According to r2SCAN+rVV10, the reaction 1/2 F2(g) → F(surface) on Mo(110), with half a layer of O in threefold hollows (2×1), after adsorbing 7.2 F per nm² (1.12 nm² cell) (remark: this method missed its lab check; a rebuilt layer, which a real surface needn't reach) has a mean energy change of the reaction on going from zero to this coverage of -4.04 eV and an average reaction energy from 3.6 per nm² to this coverage of -3.98 eV.
According to ωB97M-V/C-PCM//B3LYP-D4, the aqueous-phase hydrolysis of the Si-O linkage by H3O⁺ in the SiF3-OSi(OSiH3)3 cluster representing SiO2 (3 further explicit waters, etchant at 1 mol/L, associative path) (remark: this method missed its lab check; the change with temperature is unreliable; probably too high, as the hydronium must stay beside the bond) has a per-bond log10 TST rate (rate in s⁻¹) for 1 M etchant at T = 80 °C of -2.3 and a per-bond log10 TST rate (rate in s⁻¹) for 1 M etchant at T = 160 °C of -1.7.
At the r2SCAN+rVV10 level, Ru_6/O-TiN(111) (full O layer on the next N sites) (lowest heaped or upright form) (remark: an idealized termination) shows a minimum Ru-Ru interatomic distance in the cluster of 2.23 Å, a distance to the nearest surface O atom of 2.06 Å, a cluster charge by Bader (QTAIM) partitioning of 1.57 e, a cluster net spin magnetic moment from Hirshfeld analysis of 0.1 Bohr magnetons and a cluster–substrate binding energy excluding the relaxation of the detached cluster (positive = bound) of 5.47 eV.
According to LDA, zincblende AlN with 16.7% Sb cation substitution (stress-free, one quasi-random Al40Sb8N48 cell) (remark: not checked against measurements) has a total energy difference with respect to the wurtzite phase of 7.6 meV per formula unit.
According to r2SCAN+rVV10, an isolated slab with 6 metal-atom layers built from bulk ferroelectric Pca21 ZrO2 in the (001) orientation (polar axis c, 1×2 cell, with 2 × (OH⁻ added on the positive face and H⁺ added on the negative face), doped with 2 Al for Zr and 1 O vacancy per 53 Å² cell, dopants in the middle layers) (remark: not checked against measurements; the doped film is only metastable; sensitive to the arrangement of H; the k-mesh can miss a band edge) has an ionization energy (IE) of the surface toward which the polarization points of 6.89 eV, an ionization potential of the negatively polarized surface of 5.70 eV, an electron affinity of the positive polar surface of 2.93 eV, a depth of the conduction band minimum below the vacuum level of the negative polar face of 1.74 eV and a calculated band-gap energy (counting any surface states) of 3.96 eV.
According to r2SCAN, F substituting for O (F_O) in ordered Hf0.5Zr0.5O2 (space group Pc) (polar orthorhombic phase, Hf and Zr in alternate (001) planes, charge +1, on the O site with 2 Hf at 2.04 to 2.13 Å and 1 Zr at 2.17 Å) (remark: such values missed their lab check) has an O 1s initial-state CLS (binding-energy scale, perfect-crystal reference) of one atom at a distance of 3.0 Å from the defect centre of 0.15 eV, an O 1s initial-state CLS (binding-energy scale, perfect-crystal reference) of one atom at a distance of 3.1 Å from the defect centre of 0.17 eV, an O 1s initial-state CLS (binding-energy scale, perfect-crystal reference) of one atom at a distance of 3.4 Å from the defect centre of 0.17 eV, an O 1s initial-state CLS (binding-energy scale, perfect-crystal reference) of one atom at a distance of 3.7 Å from the defect centre of 0.22 eV, an O 1s initial-state CLS (binding-energy scale, perfect-crystal reference) of one atom at a distance of 4.2 Å from the defect centre of 0.33 eV and an initial-state chemical shift of the O 1s binding energy with respect to the defect-free host, averaged over 2 atoms located 4.3 Å from the center of the defect of 0.29 eV.
At the ωB97M-V/SMD//B3LYP-D4 with 12 explicit outer waters level, the aqueous half-reaction [Cu(C2H6O7P2)(H2O)3] + e⁻ ⇌ [Cu(C2H6O7P2)(H2O)2]⁻ + H2O (ligand, in any protonation state: 1-hydroxyethane-1,1-diphosphonate) (remark: the method's mean absolute error on like measurements is 0.19 V) shows a standard half-cell reduction potential versus SHE of 0.14 V.
According to r2SCAN-D4//ωB97X-D3(BJ), the gas-phase dissociative electron attachment e⁻ + ZnEt(CF3) → ZnEt + CF3⁻ (remark: not checked against measurements) has a thermochemical threshold at 0 K of 1.42 eV.
According to r2SCAN-D4//ωB97X-D3(BJ), gaseous CN (name: cyano radical) has an adiabatic ionization energy of 13.90 eV.
At the B3LYP-D4/C-PCM level, the third transition state for cleavage of the Si–O bond in the SiO2 cluster model Si(OH)3-OSiH3 by H2F3⁻ in aqueous solution (3 further explicit waters, etchant at 1 mol/L, associative path; at this point: H transfer) shows a Si–O(leaving group) distance of 1.910 Å and a magnitude of the imaginary wavenumber of 407 cm⁻¹.
At the ωB97M(2)//PBE0-D3(BJ) level, the gas-phase reaction GaMe2(NMe2) → GaMe2 + NMe2 (remark: not checked against measurements) shows a BDE at 298 K of 345.0 kJ/mol.
At the RPBE level, an Ag–vacancy defect pair (Ag_Co–V_Co) in fluorite-type CoSi2 (in the lowest form on its migration path) (remark: not checked against measurements) shows a defect relaxation volume of 7.0 Å3.
At the RPBE level, the Al vacancy on fcc Al(331) (ideal cut) (remark: the same calculation in r2SCAN missed its lab check on pure metals' adatoms) shows a diffusion barrier Em along [-110] of 0.57 eV and a migration barrier perpendicular to [-110] of 1.19 eV.
According to ωB97X-D3(BJ), the gas-phase ligand exchange SiHCl3 + BH3 → SiH2Cl2 + BH2Cl has an entropy change from separated reactants to the transition state on the singlet potential energy surface at 298 K and 1 bar of -145.0 J/(mol K) and a ZPE correction to the singlet barrier height measured from the isolated reactants of 13.7 kJ/mol.
According to PBEsol on r2SCAN+rVV10 geometries, a free-standing (110) film of 10 cation layers cut from zinc blende (F-43m) AlN (indexed on a 4.4 × 4.4 × 4.4 Å cell, 2×2 cell, with 5 H2O taken up on each face per 54 Å² cell) (remark: the same calculation in r2SCAN+rVV10 missed its lab check) has a surface energy per unit area (mean of both faces, relative to the crystal and free H2O at 0 K) of -1.46 J m-2 and a binding energy per adsorbed H2O relative to the pristine film (negative for favorable binding) of -2.634 eV.
According to scalar-relativistic r2SCAN, an isolated neutral Nb–Tl atom pair (lowest electronic state found) has an E(next) − E(lowest) for the electron configurations found at R = 0.35 Å of 0.39 eV, an E(next) − E(lowest) for the electron configurations found at R = 0.4 Å of 0.64 eV, an E(next) − E(lowest) for the electron configurations found at R = 0.45 Å of 0.11 eV, an E(next) − E(lowest) for the electron configurations found at R = 0.5 Å of 0.26 eV, an E(next) − E(lowest) for the electron configurations found at R = 0.6 Å of 0.12 eV and an E(next) − E(lowest) for the electron configurations found at R = 0.7 Å of 0.06 eV.
According to ωB97M(2) with measured sublimation enthalpies and rev-vdW-DF2's formation energy of the solid, the reaction MoOCl4(g) + 5/2 Si2H6(g) → MoSi2(s) + 2 SiCl2(g) + SiO(g) + 15/2 H2(g) (remark: the same calculation in ωB97M-V missed its lab check) has a reaction enthalpy at 298 K of -1.54 eV.
At the PBEsol level, wurtzite AlN alloyed with Ga and Y at 4.17% and 4.17% of the cation sites, respectively (stress-free, one quasi-random Al44Ga2Y2N48 cell, single domain) (remark: not checked against measurements) shows a C11 of 351 GPa, a C12 of 136 GPa, a C13 of 111 GPa, a C33 of 329 GPa and a C44 of 103 GPa.
At the harmonic transition-state theory on RPBE//rev-vdW-DF2 level, the splitting of Ta((CH3)3CNH)(NH) into Ta(NH) and (CH3)3CNH (all species adsorbed) on nitrogen-terminated epsilon-TaN(10-11) shows a lg(k_fwd/s⁻¹) at 200 °C of 3.8, a lg(k_fwd/s⁻¹) at 300 °C of 5.3, a lg(k_fwd/s⁻¹) at 400 °C of 6.5 and a log10 of the reverse reaction rate per site in s⁻¹ at unit coverages and 300 °C of 7.2.
According to LC-ωPBE-D3(BJ)/SMD//B3LYP-D4, the aqueous cleavage of the Si-O bond of Si(OH)2-O in the ring Si(OH)2O(Si(OH)2O)3 (a cluster model of SiO2) by water (helped by H3PO4) (3 further explicit waters, etchant at 1 mol/L, an alternative to the lowest path found, associative path) (remark: this method missed its lab check) has an activation free energy at 25 °C (largest rise from the reactants or any earlier minimum) of 89.1 kJ/mol.
According to HSE06-D3(BJ)//r2SCAN+rVV10, the reaction Hf* + 4 F* + 2 Hacnac(g) → Hf vacancy + HfF2(acnac)2(g) + 2 HF(g) (acnac = 4-iminopent-2-en-2-olate) at a top Hf atom (originally bonded to already come out onto the surface, 6.3 Å from its site, and has 6 F) on F-terminated m-HfO2(-111) (18.3 F nm⁻²) (in a rebuilt form of the surface, 1.31 nm² cell) (remark: r2SCAN+rVV10 missed its lab check on which materials etch; the surface has many rebuilt forms, and lower ones may exist; the surface is metastable, as it has a lower form) has an overall reaction energy per removed atom of 2.38 eV.
At the scalar-relativistic LDA level, an isolated neutral Tc–Cd atom pair (lowest electronic state found, relative to the separate atoms) (remark: not checked against measurements) shows a pair interaction energy at an interatomic distance of 1.4 Å of 39.85 eV, a pair interaction energy at an interatomic distance of 1.5 Å of 26.70 eV, a pair interaction energy at an interatomic distance of 1.6 Å of 17.63 eV, a pair interaction energy at an interatomic distance of 1.8 Å of 6.861 eV, a pair interaction energy at an interatomic distance of 2 Å of 2.138 eV and a pair interaction energy at an interatomic distance of 2.2 Å of 0.259 eV.
According to ωB97M-V/SMD//B3LYP-D4, the third transition state in the aqueous cleavage of the Ge-Si bond of Ge(SiH3)(OH)2-SiH3 (a cluster model of SiGe) by OH⁻ with N(CH3)4⁺ (3 further explicit waters, etchant at 1 mol/L, its parts already together, associative path; at this point: H transfer) has an IAO net charge q(Ge) of the central atom of 1.29 e and a partial charge on the leaving silicon from intrinsic atomic orbital analysis of -0.02 e.
At the B2GP-PLYP-D3(BJ)//ωB97X-D3(BJ) level, electron-impact cracking of NF2Cl gas to NF2⁺ + Cl + 2e⁻ (remark: not checked against measurements) shows a thermochemical threshold at 0 K of 13.01 eV.